the gas-phase ion-pair formation e⁻ + Zr(NMe2)(OH)2 → Zr(OH)2⁻ + NMe2⁺ (rearranged) + e⁻
functional: r2SCAN-D4//ωB97X-D3(BJ)
remark: not checked against measurements
thermochemical threshold Eth(0 K): 9.45 eV